* bare Ru(0001) versus amorphous Si3N4 with 4.3 F and 4.3 NH per nm², initial uptake of tricarbonyl(trimethylenemethane)ruthenium after the inhibitor (dimethylamino)trimethylsilane (100 Pa; a layer with a one-molecule gap in each cell wherever it stays), partial pressure of the precursor: 10 Pa: transition-state theory on optB88-vdW//r²SCAN+rVV10 (no better than guessing on published processes) (remark: r2SCAN+rVV10 missed its lab check on sticking probabilities; first steps on ideal surfaces, not a film's selectivity; one patch of a glass that a learned potential made; the slab has a lower form; this approach missed its lab check on selectivity; uptake on Ru(0001) may be too high; uptake on fluorinated Si3N4 may be too low) log10 of the uptake rate on Ru(0001) over that on fluorinated Si3N4 (150 °C) 12.7